Crystal & Space group & Case & Method & Remark & Result \\
\hline
Ba$_3$NiO$_4$ & R$\bar{3}$c & - & PBEsol+DMFT & - & largest lasting moment of a d shell in the paramagnet 1.878 μB; largest instantaneous moment of a d shell 1.923 μB \\
CaCo$_2$P$_2$ & P4/nmm & - & PBEsol+DMFT & - & largest lasting moment of a d shell in the paramagnet 0.246 μB; largest instantaneous moment of a d shell 1.418 μB; mass enhancement of the quasiparticles 1.319 \\
niobium disulphide (NbS$_2$) & R$\bar{3}$m & - & PBEsol+DMFT & - & largest lasting moment of a d shell in the paramagnet 0.151 μB; largest instantaneous moment of a d shell 1.675 μB; mass enhancement of the quasiparticles 1.117 \\
FeRh$_3$Al$_2$ & P4/mmm & point defect Ni$_{\mathrm{Fe}}$, 1 in 4 & PBEsol+DMFT & - & largest lasting moment of a d shell in the paramagnet 2.995 μB; largest instantaneous moment of a d shell 3.120 μB \\
gadolinium chromate(V) (GdCrO$_4$) & - & film, in (110) orientation,, about 10 Å thick, with Se for the outermost O & PBEsol+DMFT & - & largest lasting moment of a d shell in the paramagnet 1.769 μB; largest instantaneous moment of a d shell 2.208 μB \\
FeZn$_2$ & Cmcm & (001) surface, 4.2 Å film & PBEsol+DMFT & - & largest lasting moment of a d shell in the paramagnet 2.348 μB; largest instantaneous moment of a d shell 2.599 μB \\
VRuCoNi & Pmmm & point defect Ag$_{\mathrm{Ru}}$, 25% Ag & PBEsol+DMFT & - & largest lasting moment of a d shell in the paramagnet 0.399 μB; largest instantaneous moment of a d shell 1.886 μB \\
Mn3B2 & P4/mbm & - & PBEsol+DMFT & - & largest lasting moment of a d shell in the paramagnet 1.102 μB; largest instantaneous moment of a d shell 2.211 μB; mass enhancement of the quasiparticles 2.509 \\
CoPt$_2$Pd & P4/mmm & (110) surface, 3.8 Å film & PBEsol+DMFT & - & largest lasting moment of a d shell in the paramagnet 1.865 μB; largest instantaneous moment of a d shell 2.020 μB \\
AgCu$_2$MnSe$_4$ & I$\bar{4}$2m & point defect Pb$_{\mathrm{Mn}}$, 1 in 4 & PBEsol+DMFT & - & largest lasting moment of a d shell in the paramagnet 3.859 μB; largest instantaneous moment of a d shell 4.012 μB \\
Pd$_2$NiZn & Fm$\bar{3}$m & point defect Ni$_{\mathrm{Pd}}^{0}$, 32-atom cell & PBEsol+DMFT & - & largest lasting moment of a d shell in the paramagnet 0.832 μB; largest instantaneous moment of a d shell 1.025 μB \\
VMo$_2$S$_4$ & P$\bar{1}$ & - & PBEsol+DMFT & - & largest lasting moment of a d shell in the paramagnet 2.061 μB; largest instantaneous moment of a d shell 2.525 μB \\
Nb$_5$Mn$_4$Ru & P4/mmm & - & PBEsol+DMFT & - & largest lasting moment of a d shell in the paramagnet 0.195 μB; largest instantaneous moment of a d shell 1.833 μB; mass enhancement of the quasiparticles 1.230 \\
stannite-type CZGSe & - & point defect Ti$_{\mathrm{Cu}}$, 1 in 8 & PBEsol+DMFT & - & largest lasting moment of a d shell in the paramagnet 1.800 μB; largest instantaneous moment of a d shell 2.117 μB \\
C15 TaCo$_2$ & Fd$\bar{3}$m & - & PBEsol+DMFT & - & largest lasting moment of a d shell in the paramagnet 0.263 μB; largest instantaneous moment of a d shell 1.499 μB \\
TiInSn & P2$_1$/m & - & PBEsol+DMFT & - & largest lasting moment of a d shell in the paramagnet 0.226 μB; largest instantaneous moment of a d shell 1.693 μB; mass enhancement of the quasiparticles 1.224 \\
NbFeNiGa & F$\bar{4}$3m & point defect Vac$_{\mathrm{Fe}}^{0}$, 32-atom cell & PBEsol+DMFT & - & largest lasting moment of a d shell in the paramagnet 1.075 μB; largest instantaneous moment of a d shell 1.935 μB \\
Hf3TiZn & Cmcm & - & PBEsol+DMFT & - & largest lasting moment of a d shell in the paramagnet 0.309 μB; largest instantaneous moment of a d shell 1.647 μB; mass enhancement of the quasiparticles 1.097 \\
hexagonal Ni$_3$In & - & (0001) surface, 4.2 Å film & PBEsol+DMFT & - & largest lasting moment of a d shell in the paramagnet 0.352 μB; largest instantaneous moment of a d shell 1.019 μB; mass enhancement of the quasiparticles 2.562 \\
ScZrRu2 & Fm-3m & - & PBEsol+DMFT & - & largest lasting moment of a d shell in the paramagnet 0.050 μB; largest instantaneous moment of a d shell 1.444 μB; mass enhancement of the quasiparticles 1.067 \\
Co$_2$Pt$_3$ & I4/mmm & point defect Fe$_{\mathrm{Co}}$, 1 in 10 & PBEsol+DMFT & - & largest lasting moment of a d shell in the paramagnet 2.699 μB; largest instantaneous moment of a d shell 2.904 μB \\
TiPd & P4/mmm & (110) surface, 9.9 Å film & PBEsol+DMFT & - & largest lasting moment of a d shell in the paramagnet 0.717 μB; largest instantaneous moment of a d shell 1.786 μB; mass enhancement of the quasiparticles 1.516 \\
Ti$_3$Pt$_4$Bi$_4$ & I$\bar{4}$2m & - & PBEsol+DMFT & - & largest lasting moment of a d shell in the paramagnet 0.012 μB; largest instantaneous moment of a d shell 1.601 μB \\
SrFeO$_6$I & P312 & point defect Cl$_{\mathrm{I}}$, 1 in 6 & PBEsol+DMFT & not the ground state & largest lasting moment of a d shell in the paramagnet 4.705 μB; largest instantaneous moment of a d shell 4.732 μB \\